Simulation summary

tetragonal Zr4CoPt intermetallic (space group P4/mcc, tetragonal); r²SCAN; bulk modulus 115 GPa